First-principles data

compound & symmetry & case & functional & remark & energy of substitution [eV] \\
\hline
In₄P₂AsSb & Cm, #8 & Se_As (site 2 of 2), 1/4 substitution & AM05 & doubtful: it includes the strain energy of another functional's geometry & -0.14 \\
Ca3VN3 & Cmcm & Pb substituting for V, 1 in 4 & PET-OMat-S (machine-learned potential) & - & 4.22 \\
TiNb₃C₂P₂ & P3m1, #156 & Se_P (next to 3 Nb and 3 Ti), 1/8 substitution & SevenNet-0 (machine-learned potential) & - & 0.31 \\
YSc₆N₇ & Immm, #71 & As_N (site 4 of 4), 1/14 substitution & r2SCAN+D3(BJ) & - & 4.13 \\
BeSnPAs & Cc, #9 & B_Be, 1/8 substitution & GGA-PBEsol & - & 1.39 \\
In₂PBi & I4̄2d, #122 & Sb_Bi, 1/8 substitution & vdW-DF-C09 & doubtful: it includes the strain energy of another functional's geometry & -0.28 \\
Pb2SeTe & Pmmn & I substituting for Te, 1 in 8 & WC & - & -0.39 \\
In6AsSb5 & P4mm & Cd substituting for In (next to 2 In and 8 Sb), 1 in 12 & r²SCAN & - & 0.09 \\
Cu₃AsTe₄ & I4̄2m, #121 & Ge_As, 1/4 substitution & r²SCAN & - & -0.66 \\
Cu₃AsS₄ & I4̄2m, #121 & Ga_As, 1/5 substitution & r²SCAN & - & -1.91 \\
BeSe & P4/nmm, #129 & P_Se, 1/16 substitution & rVV10 & - & 1.98 \\
CdSnGePAs & P1, #1 & Te_As, 1/7 substitution & r2SCAN+SOC & doubtful: it includes the strain energy of another functional's geometry & 0.42 \\